Calculated properties

r2SCAN+U gives Al1 F6 Fe1 In1 (C2) a number of 3p electrons per aluminum atom in filled states of 0.5, a barycentre of the filled part of the Al 3p band referenced to the valence band edge Ev of -6.30 eV, a number of 2p electrons per fluorine atom in filled states of 5.7 and a barycentre of the filled part of the F 2p band referenced to the valence band edge Ev of -5.26 eV.
r²SCAN gives Li15 O48 Ta16 (R3) a number of 5d electrons per tantalum atom in filled states of 2.3, an occupied Ta 5d band centre relative to EF of -3.48 eV, a number of 2p electrons per oxygen atom in filled states of 5.0 and an occupied O 2p band centre relative to EF of -2.03 eV.
r2SCAN+rVV10 predicts that F9 Se2 Tl1 (P-1) has a number of 6s electrons per thallium atom in filled states of 1.9, a barycentre of the filled part of the Tl 6s band referenced to the valence band edge Ev of -1.28 eV, a number of 6p electrons per thallium atom in filled states of 0.4, a barycentre of the filled part of the Tl 6p band referenced to the valence band edge Ev of -3.34 eV, a number of 4p electrons per selenium atom in filled states of 1.7 and a barycentre of the filled part of the Se 4p band referenced to the valence band edge Ev of -5.79 eV.
r²SCAN predicts that Pd5 V4 (I4/mmm) has a number of 3d electrons per vanadium atom in filled states of 3.8, an occupied V 3d band centre relative to EF of -1.77 eV, a number of 4d electrons per palladium atom in filled states of 9.3 and an occupied Pd 4d band centre relative to EF of -3.43 eV.
r²SCAN predicts that Pd3 Zn1 (P63/mmc) has a number of 4d electrons per palladium atom in filled states of 9.4, an occupied Pd 4d band centre relative to EF of -2.59 eV, a number of 3d electrons per zinc atom in filled states of 10 and an occupied Zn 3d band centre relative to EF of -7.03 eV.
r²SCAN gives TaRuRhZn (F-43m) a number of 3d electrons per zinc atom in filled states of 9.9 and an occupied Zn 3d band centre relative to EF of -7.48 eV.
r²SCAN predicts that In3 Nb12 Si1 (Pmmm) has a number of 3p electrons per silicon atom in filled states of 2.8 and an occupied Si 3p band centre relative to EF of -3.39 eV.
r²SCAN predicts that Ca2Pd5Cu2Ag (P4/mbm) has a number of 4d electrons per palladium atom in filled states of 9.6, an occupied Pd 4d band centre relative to EF of -2.45 eV, a number of 3d electrons per copper atom in filled states of 9.8, an occupied Cu 3d band centre relative to EF of -2.59 eV, a number of 4d electrons per silver atom in filled states of 9.9 and an occupied Ag 4d band centre relative to EF of -4.32 eV.
r2SCAN+rVV10 predicts that Ca4CdSe5 (R-3m) has a number of 4d electrons per cadmium atom in filled states of 10, a barycentre of the filled part of the Cd 4d band referenced to the valence band edge Ev of -7.76 eV, a number of 4p electrons per selenium atom in filled states of 5.4 and a barycentre of the filled part of the Se 4p band referenced to the valence band edge Ev of -1.62 eV.
r2SCAN+rVV10 predicts that C8H12Cl2O4 (P21/c) has a number of 2p electrons per carbon atom in filled states of 2.7, a barycentre of the filled part of the C 2p band referenced to the valence band edge Ev of -4.32 eV, a number of 1s electrons per hydrogen atom in filled states of 0.7, a barycentre of the filled part of the H 1s band referenced to the valence band edge Ev of -4.34 eV, a number of 2p electrons per oxygen atom in filled states of 4.5 and a barycentre of the filled part of the O 2p band referenced to the valence band edge Ev of -2.92 eV.
r²SCAN predicts that Sc5Pt3 (P63/mcm) has a number of 3d electrons per scandium atom in filled states of 1.8, an occupied Sc 3d band centre relative to EF of -2.14 eV, a number of 5d electrons per platinum atom in filled states of 9.0 and an occupied Pt 5d band centre relative to EF of -3.90 eV.
r²SCAN gives Ge6 Ir4 Mg1 (I-42m) a number of 5d electrons per iridium atom in filled states of 8.1, an occupied Ir 5d band centre relative to EF of -3.82 eV, a number of 4s electrons per germanium atom in filled states of 1.5, an occupied Ge 4s band centre relative to EF of -9.43 eV, a number of 4p electrons per germanium atom in filled states of 2.7 and an occupied Ge 4p band centre relative to EF of -4.29 eV.
r²SCAN gives ordered Hf1.5Ti1.5In (Pmmm) a number of 5d electrons per hafnium atom in filled states of 3.1, an occupied Hf 5d band centre relative to EF of -1.65 eV, a number of 3d electrons per titanium atom in filled states of 2.8, an occupied Ti 3d band centre relative to EF of -1.25 eV, a number of 5s electrons per indium atom in filled states of 1.1 and an occupied In 5s band centre relative to EF of -6.51 eV.
r²SCAN predicts that Ba1 Ni2 Zn9 (I41/amd) has a number of 5p electrons per barium atom in filled states of 6.0, an occupied Ba 5p band centre relative to EF of -13.25 eV, a number of 3d electrons per nickel atom in filled states of 9.1, an occupied Ni 3d band centre relative to EF of -1.67 eV, a number of 3d electrons per zinc atom in filled states of 10 and an occupied Zn 3d band centre relative to EF of -7.42 eV.
r²SCAN gives Cu2 La1 Zn1 (R-3m) a number of 3d electrons per zinc atom in filled states of 10 and an occupied Zn 3d band centre relative to EF of -7.40 eV.
r²SCAN gives Ti2Ni2Cu2InGa (P-4m2) a number of 4p electrons per gallium atom in filled states of 2.9 and an occupied Ga 4p band centre relative to EF of -3.50 eV.
r²SCAN gives C1 Ga4 N3 Ti8 (P-3m1) a number of 2p electrons per carbon atom in filled states of 3.3, an occupied C 2p band centre relative to EF of -3.51 eV, a number of 2p electrons per nitrogen atom in filled states of 4.1 and an occupied N 2p band centre relative to EF of -5.61 eV.
r2SCAN+rVV10 predicts that Ta3WS8 (Imm2) has a number of 5d electrons per tantalum atom in filled states of 3.8, a number of 5d electrons per tungsten atom in filled states of 4.8, a number of 3p electrons per sulfur atom in filled states of 4.4 and an occupied S 3p band centre relative to EF of -3.34 eV.
r²SCAN predicts that Ti2GeC (R-3m) has a number of 3d electrons per titanium atom in filled states of 2.8, an occupied Ti 3d band centre relative to EF of -2.85 eV, a number of 4s electrons per germanium atom in filled states of 1.5, an occupied Ge 4s band centre relative to EF of -8.93 eV, a number of 4p electrons per germanium atom in filled states of 2.9 and an occupied Ge 4p band centre relative to EF of -3.35 eV.
r²SCAN predicts that Cu9 Ga2 Sc1 (R-3m) has a number of 4p electrons per gallium atom in filled states of 2.5 and an occupied Ga 4p band centre relative to EF of -3.74 eV.
r²SCAN predicts that Al1 La2 Ru2 (Immm) has a number of 5d electrons per lanthanum atom in filled states of 2.1, an occupied La 5d band centre relative to EF of -2.16 eV, a number of 4f electrons per lanthanum atom in filled states of 0.2, an occupied La 4f band centre relative to EF of -1.53 eV, a number of 4d electrons per ruthenium atom in filled states of 7.5 and an occupied Ru 4d band centre relative to EF of -1.83 eV.
r²SCAN gives Ga2 Pt2 Sc1 Zn2 (R-3m) a number of 4s electrons per gallium atom in filled states of 1.2, an occupied Ga 4s band centre relative to EF of -6.82 eV, a number of 4p electrons per gallium atom in filled states of 2.4 and an occupied Ga 4p band centre relative to EF of -3.83 eV.
r²SCAN predicts that Au7 Ca2 Ga2 (C2/m) has a number of 5d electrons per gold atom in filled states of 9.7, an occupied Au 5d band centre relative to EF of -4.79 eV, a number of 4s electrons per gallium atom in filled states of 1.5, an occupied Ga 4s band centre relative to EF of -6.69 eV, a number of 4p electrons per gallium atom in filled states of 2.6 and an occupied Ga 4p band centre relative to EF of -3.60 eV.
r2SCAN+rVV10 predicts that At6 Li5 Na1 (C2/m) has a number of 6p electrons per astatine atom in filled states of 5.7 and a barycentre of the filled part of the At 6p band referenced to the valence band edge Ev of -1.37 eV.